Task: estimate the DFT (r2SCAN) result for a nitrogen-on-oxygen substitution neighboring a carbon-on-oxygen substitution (N$_{\mathrm{O}}$–C$_{\mathrm{O}}$) in alpha-aluminum(III) oxide (R$\bar{3}$c, #167) (charge -1) (remark: such values missed their lab check, which had only other elements).
Answer: initial-state Al 2p core-level shift ΔE$_{B}$ with respect to the perfect crystal for the atom at 3.4 Å from the defect centre -0.07 eV and initial-state Al 2p core-level shift ΔE$_{B}$ with respect to the perfect crystal for the atom at 4.2 Å from the defect centre -0.77 eV